Calculations on an O atom (bonded to 2 Hf at 2.06 to 2.11 Å and 1 Zr at 2.14 Å; 2.7 Å from the defect's centre; 5.7 Å into the orthorhombic Hf0.5Zr0.5O2 from the interface) at an O vacancy (charge +1; spin moment 1 μB; 3.0 Å into the orthorhombic Hf0.5Zr0.5O2 from the interface) in a stack of interface model of orthorhombic Hf0.5Zr0.5O2(100) on a-SiO2 with HSE06 ΔSCF (remark: atoms' shifts narrowly missed their lab check; one small model of the interface; the alloy is an ordered stand-in; the mean of any spin-split line) yield a core-level O 1s binding-energy shift (relative to the mean line inside the orthorhombic Hf0.5Zr0.5O2 without the defect) of 0.08 eV.
Calculations on an O atom (neighbours Zn at 1.90 Å (which has 4 O), In at 2.13 Å (5 O), In at 2.15 Å (6 O); 2.57 Å from the defect) at interstitial H (charge -1; as H on metal; nearest metals Zn at 1.6 Å, In at 2.1 Å, In at 2.9 Å, In at 3.0 Å and In at 3.1 Å) in amorphous 4:2:3 indium-gallium-zinc oxide with r²SCAN ΔSCF (remark: not checked against measurements; a learned potential made the glass; usually not the lowest form at this charge; without the cell's charged background, about 0.2 eV higher per unit of positive charge) yield an O 1s binding energy relative to the average for oxygen in the defect-free film of -0.94 eV.
Calculations on an O atom (neighbours Zn at 1.84 Å (which has 3 O), In at 2.09 Å (6 O), In at 2.11 Å (6 O); 3.0 Å from the defect) at an O vacancy (charge 0; the missing O was bonded to 1 In, 1 Ga and 2 Zn; nearest metals Ga at 1.7 Å, In at 1.8 Å, Zn at 2.5 Å, Zn at 2.6 Å and Ga at 3.4 Å) in InGaZnO4 quenched into the amorphous state at 270 K ps⁻¹ with LAK ΔSCF on r²SCAN geometries (remark: not checked against measurements; a learned potential made the glass) yield an O 1s binding energy relative to the average for oxygen in the defect-free film of -0.69 eV.
With LAK ΔSCF on r²SCAN geometries, we obtain for an O atom (neighbours Ga at 1.83 Å (which has 4 O), Zn at 1.89 Å (4 O), In at 2.05 Å (5 O)) in amorphous 1:2:1 indium-gallium-zinc oxide (defect-free, quenched sample 2) (remark: not checked against measurements; a learned potential made the glass) an O 1s binding energy relative to the average for oxygen in the defect-free film of 0.04 eV.
Calculations on the O atom (of those within 4 Å) whose 1s level changes most at an O vacancy holding one H (charge -1; with two electrons trapped on metals) in amorphous 1:4:1 indium-gallium-zinc oxide with r²SCAN ΔSCF (remark: not checked against measurements; a learned potential made the glass; without the cell's charged background, about 0.2 eV higher per unit of positive charge; some sites may ionize in a larger cell; some sites include a lasting rearrangement of the glass; most sites are probably less stable than at charge +1) yield an average O 1s chemical shift from the mean oxygen binding energy in the defect-free film (6 sites) of -0.34 eV, an E_b(O 1s, lowest of 6 sites) − E_b(O 1s, defect-free film mean) of -0.71 eV and a maximum ΔE_B(O 1s) over 6 sites, referenced to the mean for O in the defect-free film of 0.26 eV.
Calculations on a pair made of aluminum on the magnesium site and a hydrogen interstitial defect (Al(Mg)–H(i)) in magnesium oxide (charge 0, atom: O with 1 Al at 1.79 Å and 4 Mg at 2.00 to 2.26 Å, 1.8 Å from the defect) with r²SCAN ΔSCF (remark: such values missed their lab check) yield a ΔE_B(O 1s) relative to the perfect crystal of -0.62 eV, an initial-state O 1s binding-energy shift with respect to the pristine crystal of -0.62 eV and a core-hole screening component of the oxygen 1s XPS chemical shift vs. the defect-free crystal of 0.00 eV.
With HSE06 ΔSCF on r²SCAN geometries, we obtain for an O atom (neighbours Ga at 1.98 Å (which has 6 O), In at 2.10 Å (6 O), In at 2.14 Å (6 O)) in amorphous InGaO_x (In/Ga = 2/1) (defect-free, quenched sample 2) (remark: not checked against measurements; a learned potential made the glass) an O 1s binding energy relative to the average for oxygen in the defect-free film of -0.60 eV.
With LAK ΔSCF on r²SCAN geometries, we obtain for an O atom (neighbours Zn at 2.01 Å (which has 4 O), In at 2.11 Å (5 O), In at 2.20 Å (5 O), In at 2.32 Å (4 O); 3.29 Å from the defect) at an O vacancy (charge 0; the missing O was bonded to 3 In; nearest metals In at 1.4 Å, In at 2.1 Å, In at 2.4 Å, In at 3.3 Å and In at 3.3 Å) in amorphous InZnO_x (In/Zn = 2/1) (remark: not checked against measurements; a learned potential made the glass) an O 1s binding energy relative to the average for oxygen in the defect-free film of 0.42 eV.
With LAK ΔSCF on r²SCAN geometries, we obtain for an O atom (of a hydroxyl; neighbours Zn at 2.10 Å (which has 4 O), In at 2.25 Å (6 O), In at 2.32 Å (6 O); H at 0.973 Å; 0.97 Å from the defect) at interstitial H (charge +1; as a hydroxyl; nearest metals Zn at 2.3 Å, Zn at 2.5 Å, In at 2.5 Å, In at 2.7 Å and In at 2.9 Å) in amorphous 5:1:6 indium-gallium-zinc oxide (remark: a learned potential made the glass; without the cell's charged background, about 0.2 eV higher per unit of positive charge) an O 1s binding energy relative to the average for oxygen in the defect-free film of 1.75 eV.
Calculations on an O atom (of a hydroxyl; neighbours Zn at 1.95 Å (which has 4 O), In at 2.21 Å (6 O), In at 2.21 Å (5 O); H at 1.060 Å; 1.06 Å from the defect) at interstitial H (charge -1; as a hydroxyl; nearest metals Zn at 2.2 Å, In at 2.4 Å, Zn at 2.5 Å, In at 2.6 Å and Zn at 2.6 Å) in amorphous In-Zn oxide (In:Zn = 1:3) with HSE06 ΔSCF on r²SCAN geometries (remark: a learned potential made the glass; it may ionize in a larger cell; metals trap two of the electrons, and in HSE06 such forms are almost never as stable as charge +1; includes a lasting rearrangement of the glass; without the cell's charged background, about 0.2 eV higher per unit of positive charge) yield an O 1s binding energy relative to the average for oxygen in the defect-free film of 0.49 eV.
Calculations on an O atom (neighbours Zn at 2.04 Å (which has 4 O), Zn at 2.05 Å (4 O), In at 2.11 Å (5 O), In at 2.16 Å (5 O); 2.51 Å from the defect) at an O vacancy holding two H (charge 0; as two H on metals; the missing O was bonded to 3 In and 1 Zn; nearest metals In at 2.0 Å, In at 2.5 Å, Zn at 2.5 Å, In at 2.7 Å and In at 2.8 Å) in amorphous 5:1:3 indium-gallium-zinc oxide with HSE06 ΔSCF on r²SCAN geometries (remark: not checked against measurements; a learned potential made the glass; includes a lasting rearrangement of the glass) yield an O 1s binding energy relative to the average for oxygen in the defect-free film of 0.23 eV.
With LAK ΔSCF on r²SCAN geometries, we obtain for an O atom (neighbours In at 2.11 Å (which has 5 O), In at 2.12 Å (5 O), In at 2.13 Å (6 O), Zn at 2.15 Å (4 O); 2.58 Å from the defect) at an O vacancy holding one H (charge +1; as H on metal; the missing O was bonded to 3 In and 1 Zn; nearest metals Zn at 1.9 Å, In at 2.1 Å, In at 2.2 Å, In at 2.4 Å and In at 3.6 Å) in amorphous 4:1:1 indium-gallium-zinc oxide (remark: not checked against measurements; a learned potential made the glass; without the cell's charged background, about 0.2 eV higher per unit of positive charge) an O 1s binding energy relative to the average for oxygen in the defect-free film of 0.41 eV.